trigonal Ba6CaNi2W3O18 [P-3m1]
functional: r2SCAN
maximum on-site magnetic moment: 1.68 μB
magnetic polarization J: 0.00 T
energy by which FM order is favored over the best competing order: -10 meV per magnetic atom

Sc4TaC4 [C2/m]
functional: PBEsol
remark: the magnetic order is undecided
maximum on-site magnetic moment: 0.06 μB
magnetic polarization J: 0.08 T
absolute spin polarisation at the Fermi level: 50 %

orthorhombic CeTbSe3 [Fddd]
functional: r2SCAN
remark: 4f moments left out; the magnetic order is undecided
maximum on-site magnetic moment: 1.01 μB
magnetic polarization J: 0.00 T
energy by which FM order is favored over the best competing order: 0.0 meV per magnetic atom

cubic Fe3Co4Si [Im-3m]
functional: r2SCAN
maximum on-site magnetic moment: 3.10 μB
magnetic polarization J: 2.02 T
absolute spin polarisation at the Fermi level: 8 %
energy by which FM order is favored over the best competing order: 197 meV per magnetic atom

rhombohedral ScTiO3 [R-3]
functional: r2SCAN+U
maximum on-site magnetic moment: 0.67 μB
magnetic polarization J: 0.00 T
energy by which FM order is favored over the best competing order: -1 meV per magnetic atom

tetragonal Co4Mn3CrS8 [P-4]
functional: r2SCAN
maximum on-site magnetic moment: 4.07 μB
magnetic polarization J: 0.27 T
energy by which FM order is favored over the best competing order: -250 meV per magnetic atom

orthorhombic AlV2O4 [Pmma]
functional: r2SCAN
remark: the magnetic order is undecided
maximum on-site magnetic moment: 1.82 μB
magnetic polarization J: 0.00 T
absolute spin polarisation at the Fermi level: 0.00 %
energy by which FM order is favored over the best competing order: -107 meV per magnetic atom

monoclinic Mn3O2(TeO3)2 [C2]
functional: r2SCAN+U+rVV10
remark: the magnetic order is undecided
maximum on-site magnetic moment: 4.12 μB
magnetic polarization J: 0.20 T
energy by which FM order is favored over the best competing order: -19.5 meV per magnetic atom

2H-niobium(IV) telluride [P63/mmc]
functional: r2SCAN+rVV10
remark: the magnetic order is undecided
maximum on-site magnetic moment: 0.59 μB
magnetic polarization J: 0.00 T
absolute spin polarisation at the Fermi level: 0.00 %
energy by which FM order is favored over the best competing order: -1 meV per magnetic atom

tetragonal CoCr3N4 [P4/mmm]
functional: r2SCAN
maximum on-site magnetic moment: 2.28 μB
magnetic polarization J: 0.00 T
absolute spin polarisation at the Fermi level: 0.00 %
energy by which FM order is favored over the best competing order: -84.2 meV per magnetic atom

tetragonal Mg13Ni4VO18 [P4/nmm]
functional: r2SCAN+U
remark: the magnetic order is undecided
maximum on-site magnetic moment: 2.23 μB
magnetic polarization J: 0.00 T
energy by which FM order is favored over the best competing order: -35 meV per magnetic atom

orthorhombic Gd2BeO4 [Pnma]
functional: HSE06
maximum on-site magnetic moment: 6.87 μB
magnetic polarization J: 0.00 T
energy by which FM order is favored over the best competing order: -3 meV per magnetic atom

monoclinic Li2VF6 [C2/m]
functional: r2SCAN+rVV10
remark: the magnetic order is undecided
maximum on-site magnetic moment: 0.77 μB
magnetic polarization J: 0.12 T
energy by which FM order is favored over the best competing order: 0.0 meV per magnetic atom

cubic SrVO3
functional: r2SCAN
maximum on-site magnetic moment: 0.82 μB
magnetic polarization J: 0.21 T
absolute spin polarisation at the Fermi level: 99 %
energy by which FM order is favored over the best competing order: 4 meV per magnetic atom

monoclinic K8Ba8Nb7ReS32 [Pm]
functional: r2SCAN
remark: the magnetic order is undecided
maximum on-site magnetic moment: 0.86 μB
magnetic polarization J: 0.01 T
energy by which FM order is favored over the best competing order: 0.0 meV per magnetic atom

tetragonal Ta3Fe2Ru2 [I4/mmm]
functional: r2SCAN
remark: the magnetic order is undecided
maximum on-site magnetic moment: 2.34 μB
magnetic polarization J: 0.41 T
absolute spin polarisation at the Fermi level: 27 %
energy by which FM order is favored over the best competing order: 2 meV per magnetic atom

triclinic Ca7Mn8Si17O48 [P1]
functional: r2SCAN+U
maximum on-site magnetic moment: 4.23 μB
magnetic polarization J: 0.00 T
energy by which FM order is favored over the best competing order: -7 meV per magnetic atom

TaNb3Co2Si4 [Pmm2]
functional: r2SCAN
remark: the magnetic order is undecided
maximum on-site magnetic moment: 0.26 μB
magnetic polarization J: 0.04 T
absolute spin polarisation at the Fermi level: 18 %
energy by which FM order is favored over the best competing order: 0.0 meV per magnetic atom

hexagonal LaNi2 [P6/mmm]
functional: r2SCAN
maximum on-site magnetic moment: 0.42 μB
magnetic polarization J: 0.00 T
absolute spin polarisation at the Fermi level: 0.00 %
energy by which FM order is favored over the best competing order: -6 meV per magnetic atom

NbMo3Co4Si4 [P1]
functional: r2SCAN
remark: the magnetic order is undecided
maximum on-site magnetic moment: 0.24 μB
magnetic polarization J: 0.00 T
absolute spin polarisation at the Fermi level: 0.00 %
energy by which FM order is favored over the best competing order: -1 meV per magnetic atom

cubic Ag4VWO8 [F-43m]
functional: r2SCAN
remark: the magnetic order is undecided
maximum on-site magnetic moment: 0.12 μB
magnetic polarization J: 0.06 T
absolute spin polarisation at the Fermi level: 74 %
energy by which FM order is favored over the best competing order: 3 meV per magnetic atom

orthorhombic NiAlBO4 [Pnma]
functional: r2SCAN+U
maximum on-site magnetic moment: 1.71 μB
magnetic polarization J: 0.00 T
energy by which FM order is favored over the best competing order: -4 meV per magnetic atom

Fe9Al [P4/mmm]
functional: r2SCAN
maximum on-site magnetic moment: 2.84 μB
magnetic polarization J: 2.28 T
absolute spin polarisation at the Fermi level: 48 %
energy by which FM order is favored over the best competing order: 8 meV per magnetic atom

trigonal Ti2Fe3Sn [P-3m1]
functional: r2SCAN
maximum on-site magnetic moment: 2.56 μB
magnetic polarization J: 0.60 T
absolute spin polarisation at the Fermi level: 29 %
energy by which FM order is favored over the best competing order: 75.3 meV per magnetic atom

orthorhombic NdCu3Ni4O12 [Immm]
functional: r2SCAN
remark: 4f moments left out
maximum on-site magnetic moment: 0.71 μB
magnetic polarization J: 0.12 T
absolute spin polarisation at the Fermi level: 100 %
energy by which FM order is favored over the best competing order: -15 meV per magnetic atom

cubic Ni3CuC [Pm-3m]
functional: r2SCAN
maximum on-site magnetic moment: 0.26 μB
magnetic polarization J: 0.20 T
absolute spin polarisation at the Fermi level: 53 %
energy by which FM order is favored over the best competing order: 11 meV per magnetic atom

tetragonal Fe3Pd [P4/nmm]
functional: r2SCAN
remark: the magnetic order is undecided
maximum on-site magnetic moment: 3.15 μB
magnetic polarization J: 0.00 T
absolute spin polarisation at the Fermi level: 0.00 %
energy by which FM order is favored over the best competing order: -4 meV per magnetic atom

orthorhombic Fe5AlB4 [Pmmm]
functional: r2SCAN
maximum on-site magnetic moment: 2.86 μB
magnetic polarization J: 1.30 T
absolute spin polarisation at the Fermi level: 8 %
energy by which FM order is favored over the best competing order: 26 meV per magnetic atom

cubic Y11Ni60C6 [Im-3m]
functional: r2SCAN
maximum on-site magnetic moment: 0.45 μB
magnetic polarization J: 0.13 T
absolute spin polarisation at the Fermi level: 28 %
energy by which FM order is favored over the best competing order: 9 meV per magnetic atom

rhombohedral Ta2VSnC2S2 [R-3m]
functional: r2SCAN
maximum on-site magnetic moment: 0.61 μB
magnetic polarization J: 0.00 T
absolute spin polarisation at the Fermi level: 0.00 %
energy by which FM order is favored over the best competing order: -17 meV per magnetic atom

cubic NaCu3Re4O12 [Im-3]
functional: r2SCAN
remark: the magnetic order is undecided
maximum on-site magnetic moment: 1.09 μB
magnetic polarization J: 0.11 T
absolute spin polarisation at the Fermi level: 100 %
energy by which FM order is favored over the best competing order: -138.3 meV per magnetic atom

rhombohedral BeNiAl4O8 [R-3m]
functional: r2SCAN+U
maximum on-site magnetic moment: 1.76 μB
magnetic polarization J: 0.00 T
energy by which FM order is favored over the best competing order: -3 meV per magnetic atom